Computed values

formula; theory; remark; result
Zr(0001)/BeTe(110); r²SCAN+rVV10; this method failed a lab check: work of separation; work of separation 1.91 J/m²
Pm-3m SrTiO3(100) on Fm-3m Ba2MgWO6(100); r²SCAN+rVV10; -; "work of separation 2.89 J/m²; shortest distance across 1.87 Å; interface dipole 2.48 eV"
SiGe(110)/BP(110); r²SCAN+rVV10; -; "work of separation 2.45 J/m²; shortest distance across 1.99 Å; interface dipole -0.560 eV"
Pm-3m ScF3(100) on C2/c Li3TaO4(001); r²SCAN+rVV10; -; "work of separation 1.46 J/m²; shortest distance across 1.82 Å; interface dipole 1.87 eV"
Ag(110)/BAs(110); r²SCAN+rVV10; this method failed a lab check: work of separation; work of separation 1.26 J/m²
RbLaSe2(10-14)/GaAs(110); r²SCAN+rVV10; -; "work of separation 0.354 J/m²; shortest distance across 2.52 Å; interface dipole -1.14 eV"
AgAlTe2(101)/Sb2S3(100); r²SCAN+rVV10; -; "work of separation 0.179 J/m²; shortest distance across 2.62 Å; interface dipole 0.351 eV"
P63/mmc BaAgSb(0001) on P63/mmc K3P(0001); r²SCAN+rVV10; -; "work of separation 0.857 J/m²; shortest distance across 3.11 Å; interface dipole -0.457 eV"